Task: estimate the hybrid DFT (HSE06) result for cubic silver tetracyanoborate (P-43m) (+1.6% strain along [001], no Poisson relaxation).
Answer: computed E_gap 6.11 eV

Q: What does vdW-DF-C09 give for orthorhombic InZr₅ (Cmmm)?
A: The N(E) within ~0.2 eV of EF is 1.129 states/eV per atom.

Q: What does B1WC give for NaHfPO5 (C2/c)?
A: The computed E_gap is 6.21 eV.

Task: estimate the MACE-MPA-0+D3(BJ) (machine-learned potential) result for trigonal Cl₄Sb₄Se₃Te (P3m1).
Answer: V/N 30.3 Å³/atom